SevenNet-l3i5 (machine-learned potential) run on K2CsAsO4 (space group I-42m, no. 121) finished: incompressibility = 31 GPa
DFT-PBEsol run on AlW2Ti2C3 (space group P6_3mc, no. 186), point defect Ta_Ti (6-fold site), x_Ta = 6.25% finished: near-Fermi-level density of states (DOS, window half-width ≈ 0.4 eV) = 0.295 states/eV per atom